Calculated properties

- molybdenum monocarbide (MoC) [No. 187], hydrogen trapped by the carbon vacancy, H next to 6 Mo and 8 C, including the vacancy's formation, H taken from H2 gas, removed C referred to the pure element: DFT (r2SCAN) (remark: not checked against measurements) solution energy E_sol excluding zero-point energy 2.03 eV, heat of solution with zero-point correction 2.03 eV
- tungsten (W) [No. 229], C at an interstitial site (Cᵢ), most stable site, C next to 6 W, C taken from diamond: PBEsol on rescaled r²SCAN geometries (remark: the same calculation in r2SCAN missed its lab check on heats of solution) solution energy E_sol excluding zero-point energy 1.99 eV
- titanium monosilicide (TiSi) [No. 62], nitrogen trapped by the titanium vacancy, N next to 2 Si and 3 Ti, including the vacancy's formation, N taken from N2 gas, removed Ti referred to the pure element: PBEsol on rescaled r²SCAN geometries (remark: not checked against measurements) solution energy E_sol excluding zero-point energy 3.02 eV, energy of dissolution (r2SCAN ZPVE included) 3.03 eV
- non-crystalline SiO₂, one Cl2 molecule, at one cell's lowest site, centred 3.09 Å from the nearest atom of the undisturbed glass, closest contact Cl to O 3.11 Å: r²SCAN on r²SCAN+rVV10 geometries (remark: not checked against measurements; a learned potential made the glass) E(host + dissolved gas) − E(host) − E(free gas) -0.20 eV
- one Mo interstitial in carbon-doped oxide (SiCOH) with a methyl-to-Si ratio of 1/3, charge +1, Fermi level at mid-gap, mean over cells' lowest sites: HSE06 on r²SCAN geometries (remark: not checked against measurements; the glass is a bond-switching model) solution energy with a gas-phase Mo atom as reference -1.22 eV
- ruthenium (Ru) [No. 194], substitutional Si impurity (Si_{Ru}): PBEsol on r²SCAN geometries (remark: not checked against measurements) heat of solution of Si from bulk silicon -0.65 eV
- phosphorus-doped oxide (PSG) with 1 P per 8 Si (Si₃₂P₄O₇₄ cell), one H2O molecule, at one cell's lowest site, centred 1.96 Å from the nearest atom of the undisturbed glass, closest contact H to O 1.63 Å: r²SCAN on r²SCAN+rVV10 geometries (remark: not checked against measurements; the glass is a bond-switching model) E(host + dissolved gas) − E(host) − E(free gas) -0.43 eV
- titanium trialuminide (TiAl₃) [No. 139], Ga dopant on an Al site (Ga_{Al}), the lowest of the inequivalent sites, rich limits set by the pure elements or spontaneous vacancies, ignoring other compounds: DFT (r2SCAN) (remark: not checked against measurements) defect formation energy of dissolved Ga, Ti-rich chemical potentials, bulk Ga reference -0.61 eV, defect formation energy of dissolved Ga, Al-rich chemical potentials, bulk Ga reference -0.03 eV
- Ru atom inserted into amorphous Ta₃N₅, charge +2, Fermi level at mid-gap, mean over cells' lowest sites: HSE06 on r²SCAN geometries (remark: not checked against measurements; a learned potential made the glass; the glass settled further in some cells) solution energy with a gas-phase Ru atom as reference -6.45 eV
- Al3Sc [Pm-3m], Na on Sc's site: PBEsol on r²SCAN geometries (remark: not checked against measurements) defect formation energy of dissolved Na, chemical potentials fixed by bulk Na and bulk Sc 2.61 eV
- Ru atom inserted into amorphous AlN, charge +2, Fermi level at mid-gap, mean over cells' lowest sites: DD-PBE0 on r²SCAN geometries (remark: not checked against measurements; a learned potential made the glass) solution energy with a gas-phase Ru atom as reference -2.18 eV
- a-SiO₂ with one OH per six Si and one extra Cu atom, charge 0, mean over cells' lowest sites: PBEsol on r²SCAN geometries (remark: not checked against measurements; the glass is a bond-switching model) heat of solution relative to bulk Cu 3.07 eV, solution energy with a gas-phase Cu atom as reference -1.01 eV
- La atom inserted into amorphous Al₂SiO₅, charge +1, Fermi level at mid-gap, mean over cells' lowest sites: PBEsol on r²SCAN geometries (remark: not checked against measurements; a learned potential made the glass) heat of solution relative to bulk La -2.13 eV, solution energy with a gas-phase La atom as reference -6.87 eV
- titanium nitride (TiN) [No. 225], fluorine trapped by the nitrogen vacancy, F next to 6 Ti and 12 N, including the vacancy's formation, F taken from HF with release of H2, removed N referred to the pure element: DFT (r2SCAN) (remark: not checked against measurements) solution energy E_sol excluding zero-point energy 2.53 eV, heat of solution with zero-point correction 2.46 eV
- Ti5Si3 [P63/mcm], W on Ti's site, the lowest of the inequivalent sites, rich limits set by the pure elements or spontaneous vacancies, ignoring other compounds: RPBE on r²SCAN geometries (remark: not checked against measurements) defect formation energy of dissolved W, Ti-rich chemical potentials, bulk W reference 0.49 eV, defect formation energy of dissolved W, Si-rich chemical potentials, bulk W reference -0.71 eV
- Sn dissolved interstitially in low-k organosilicate glass (SiCOH) with two CH3 groups for every three Si, charge 0, mean over cells' lowest sites: HSE06 on r²SCAN geometries (remark: not checked against measurements; the glass is a bond-switching model) solution energy with a gas-phase Sn atom as reference -0.75 eV
- W2C [P-31m], interstitial H, most stable site, H next to 6 W and 2 C, H taken from H2 gas: DFT (r2SCAN) (remark: not checked against measurements) solution energy E_sol excluding zero-point energy 0.61 eV, heat of solution with zero-point correction 0.58 eV
- platinum dialuminide (PtAl₂) [No. 225], fluorine trapped by the aluminum vacancy, F next to 2 Al, one Pt atom moved from its own site to a site of Al, including the vacancy's formation, F taken from F2 gas, removed Al referred to the pure element: RPBE on rescaled r²SCAN geometries (remark: not checked against measurements) solution energy E_sol excluding zero-point energy -0.15 eV, energy of dissolution (r2SCAN ZPVE included) -0.13 eV
- hafnium (Hf) [No. 194], Ru at an interstitial site (Ruᵢ): RPBE on r²SCAN geometries (remark: not checked against measurements) heat of solution of Ru from bulk ruthenium 1.51 eV
- BPSG (Si₂₈B₆P₄O₇₅ model, Si:B:P = 14:3:2), one H2 molecule, at one cell's lowest site, centred 2.86 Å from the nearest atom of the undisturbed glass, closest contact H to B 2.84 Å: r²SCAN+rVV10 (remark: not checked against measurements; the glass is a bond-switching model) E(host + dissolved gas) − E(host) − E(free gas) -0.13 eV, ZPE correction to E_sol 0.06 eV
- an extra Co atom in amorphous Al2O3, charge +2, Fermi level at mid-gap, mean over cells' lowest sites: PBEsol on r²SCAN geometries (remark: not checked against measurements; a learned potential made the glass) heat of solution relative to bulk Co 2.10 eV, solution energy with a gas-phase Co atom as reference -3.72 eV
- an extra Ru atom in hydrogenated amorphous silicon nitride (SiN:H) with 20% H, charge +1, Fermi level at mid-gap, mean over cells' lowest sites: DFT (r2SCAN) (remark: not checked against measurements; the glass is a bond-switching model; the glass settled further in some cells) heat of solution relative to bulk Ru 2.91 eV, solution energy with a gas-phase Ru atom as reference -3.36 eV
- organosilicate glass (SiCOH) with one methyl group to each Si (modelled as Si22C22O33H66), one Xe atom, at one cell's lowest site, centred 2.66 Å from the nearest atom of the undisturbed glass, closest contact Xe to H 2.84 Å: rev-vdW-DF2 on r²SCAN+rVV10 geometries (remark: not checked against measurements; the glass is a bond-switching model) E(host + dissolved gas) − E(host) − E(free gas) -0.08 eV
- CuAl2 [I4/mcm], Mg on Cu's site, rich limits set by the pure elements or spontaneous vacancies, ignoring other compounds: optB86b-vdW on r²SCAN geometries (remark: not checked against measurements) defect formation energy of dissolved Mg, Cu-rich chemical potentials, bulk Mg reference 1.48 eV, defect formation energy of dissolved Mg, Al-rich chemical potentials, bulk Mg reference 1.00 eV